DFT results

## Nb5Ir7 in Pmm2
r²SCAN results
mean Bader basin volume V_Bader of Nb: 12.4 Å^3
mean Bader basin volume V_Bader of Ir: 17.8 Å^3

## potassium strontium protactinium oxide K3Sr2PaO6 in C2/m
r²SCAN results
mean Bader basin volume V_Bader of K: 19.9 Å^3
mean Bader basin volume V_Bader of Sr: 17.3 Å^3
mean Bader basin volume V_Bader of Pa: 16.1 Å^3
mean Bader basin volume V_Bader of O: 17.3 Å^3

## lithium nickel phosphide Li2NiP2 in P4/mbm
r²SCAN results
mean Bader basin volume V_Bader of Li: 3.5 Å^3
mean Bader basin volume V_Bader of Ni: 15.5 Å^3
mean Bader basin volume V_Bader of P: 22.3 Å^3

## lanthanum nickel telluride La7Ni2Te2 in Imm2
r²SCAN results
mean Bader basin volume V_Bader of La: 29.1 Å^3
mean Bader basin volume V_Bader of Ni: 28.4 Å^3
mean Bader basin volume V_Bader of Te: 40.7 Å^3

## lead iron chromium fluoride PbFeCr2F8 in P-1
r2SCAN+U results
mean Bader basin volume V_Bader of Pb: 21.5 Å^3
mean Bader basin volume V_Bader of Fe: 9.9 Å^3
mean Bader basin volume V_Bader of Cr: 12.2 Å^3
mean Bader basin volume V_Bader of F: 14.0 Å^3

## YICl2 in C2/m
r2SCAN+rVV10 results
mean Bader basin volume V_Bader of Y: 14.5 Å^3
mean Bader basin volume V_Bader of I: 52.2 Å^3
mean Bader basin volume V_Bader of Cl: 34.1 Å^3

## CoCu2GeSe4 in I-42m
r²SCAN results
mean Bader basin volume V_Bader of Cu: 14.8 Å^3
mean Bader basin volume V_Bader of Co: 14.5 Å^3
mean Bader basin volume V_Bader of Ge: 16.7 Å^3
mean Bader basin volume V_Bader of Se: 27.5 Å^3

## Tl2Pb3ZrSe6 in C2/m
r2SCAN+rVV10 results
mean Bader basin volume V_Bader of Tl: 28.5 Å^3
mean Bader basin volume V_Bader of Pb: 26.8 Å^3
mean Bader basin volume V_Bader of Zr: 14.4 Å^3
mean Bader basin volume V_Bader of Se: 31.8 Å^3

## Mg2Ag5Zn in Pbam
r²SCAN results
mean Bader basin volume V_Bader of Mg: 6.0 Å^3
mean Bader basin volume V_Bader of Ag: 21.7 Å^3
mean Bader basin volume V_Bader of Zn: 16.3 Å^3

## barium tin telluride BaSn3Te4 in Cmmm
r2SCAN+rVV10 results
mean Bader basin volume V_Bader of Ba: 27.9 Å^3
mean Bader basin volume V_Bader of Sn: 27.1 Å^3
mean Bader basin volume V_Bader of Te: 42.3 Å^3

## Nb3Ru2Au intermetallic in P4/mmm
r²SCAN results
mean Bader basin volume V_Bader of Nb: 13.9 Å^3
mean Bader basin volume V_Bader of Ru: 18.0 Å^3
mean Bader basin volume V_Bader of Au: 21.3 Å^3

## Sr7SiN6 in Pbcn
r²SCAN results
mean Bader basin volume V_Bader of Sr: 18.7 Å^3
mean Bader basin volume V_Bader of Si: 3.8 Å^3
mean Bader basin volume V_Bader of N: 20.3 Å^3

## MnCoP in Pnma
r²SCAN results
mean Bader basin volume V_Bader of Mn: 9.8 Å^3
mean Bader basin volume V_Bader of Co: 10.2 Å^3
mean Bader basin volume V_Bader of P: 13.9 Å^3

## rubidium sodium technetium bromide RbNaTcBr6 in P-31c
r2SCAN+rVV10 results
mean Bader basin volume V_Bader of Rb: 29.4 Å^3
mean Bader basin volume V_Bader of Na: 9.5 Å^3
mean Bader basin volume V_Bader of Tc: 13.9 Å^3
mean Bader basin volume V_Bader of Br: 41.0 Å^3

## Zn4AsNI2 in I-4
r²SCAN results
mean Bader basin volume V_Bader of Zn: 15.7 Å^3
mean Bader basin volume V_Bader of As: 27.8 Å^3
mean Bader basin volume V_Bader of N: 15.4 Å^3
mean Bader basin volume V_Bader of I: 40.4 Å^3

## CsLaCl4 in Pnma
r2SCAN+rVV10 results
mean Bader basin volume V_Bader of Cs: 36.1 Å^3
mean Bader basin volume V_Bader of La: 20.0 Å^3
mean Bader basin volume V_Bader of Cl: 29.3 Å^3